First-principles data

TiTaCo2Si2 (Pmn2_1), (100) surface, 3.6 Å thin film | GGA-PBE | vacuum work function 4.46 eV
MoS2, Cl substituting for S in a sheet, 1 in 24 | r²SCAN (remark: doubtful) | vacuum work function 4.43 eV
HfTaSe4, sheet | GGA-PBE | vacuum work function 4.86 eV
Mg3Au (P6_3/mmc), (0001) surface, 17.1 Å thin film | rSCAN | vacuum work function 3.38 eV
WMo (Cmmm), (100) surface, 6.3 Å thin film | GGA-PBE | vacuum work function 3.38 eV
copper(II) oxide (P4_2/mmc), (101) surface, 10.3 Å thin film | PBEsol+D3(BJ) | vacuum work function 5.15 eV [experiment: CuO (tenorite, C2/c): work function 5.3 eV]
TaTiO4 (Cmmm), (010) surface, 6.8 Å thin film | LDA | vacuum work function 4.45 eV
TiRhCoAl (P4mm), (110) surface, 6.4 Å film | GGA-PBEsol | vacuum work function 4.75 eV